According to r2SCAN, colquiriite-type CaCrF6Li has an energy per unit mass of cathode active material vs. Li of 653 Wh/kg. According to r2SCAN, LiAl(CN2)2 (space group Pmma) has a calculated minimum direct band gap of 2.52 eV. According to HSE06, Sr3Cr2W2O12 (space group R3m) has a calculated minimum direct band gap of 2.99 eV. At the r2SCAN+rVV10 level, triclinic CCl8Zr (space group P-1, No. 2) (spin polarization neglected) shows a formation energy from the elements of -1.20 eV atom⁻¹.